r²SCAN run on Cu2YGeAs (I4mm) (remark: without LO-TO splitting) finished: highest-frequency Γ mode without LO–TO splitting = 242 cm-1
r²SCAN run on tau-AlMn (P4/mmm), ε_[100] = -1%, uniaxial (remark: without LO-TO splitting) finished: highest-frequency Γ mode without LO–TO splitting = 326 cm-1
SevenNet-l3i5 (machine-learned potential) run on Hf4N2AsTe (P-6m2) (remark: without LO-TO splitting) finished: highest-frequency Γ mode without LO–TO splitting = 498 cm-1
r²SCAN+rVV10 run on MoSnS4 (Cm), biaxially strained by +3% in the (100) plane (remark: doubtful: this method may have relaxed the cell to another structure than the given one; without LO-TO splitting) finished: highest-frequency Γ mode without LO–TO splitting = 378 cm-1
r²SCAN run on ZnWO4 (I41/a) (remark: without LO-TO splitting) finished: highest-frequency Γ mode without LO–TO splitting = 900 cm-1; vs experiment: ZnWO4 (wolframite, P2/c): highest zone-centre phonon 906.9 cm⁻¹ (298 K, highest Raman-active mode, Ag; infrared modes not listed, Raman spectroscopy)
PET-OMat-S (machine-learned potential) run on Ni4Sn5Ge3 (P-43m) (remark: without LO-TO splitting) finished: highest-frequency Γ mode without LO–TO splitting = 203 cm-1
r²SCAN run on Ni2LaSi (Pmmn) (remark: without LO-TO splitting) finished: highest-frequency Γ mode without LO–TO splitting = 382 cm-1
LDA run on BaSiF6 (R-3m) (remark: without LO-TO splitting) finished: highest-frequency Γ mode without LO–TO splitting = 736 cm-1
r²SCAN run on Zn2Au2La (I4/mmm), ε_[001] = +0.5%, uniaxial (remark: without LO-TO splitting) finished: highest-frequency Γ mode without LO–TO splitting = 161 cm-1
PET-OMat-S (machine-learned potential) run on MgPtNiAl (F-43m) (remark: without LO-TO splitting) finished: highest-frequency Γ mode without LO–TO splitting = 328 cm-1
rigid-ion Morse (force field) run on SnSc2SiO7 (Cm) (remark: doubtful: it relaxed to a cell whose proportions differ from the given one's by over 8%; without LO-TO splitting) finished: highest-frequency Γ mode without LO–TO splitting = 953 cm-1
PBEsol run on MgBa2Se2I2 (I4/mmm) (remark: without LO-TO splitting) finished: highest-frequency Γ mode without LO–TO splitting = 300 cm-1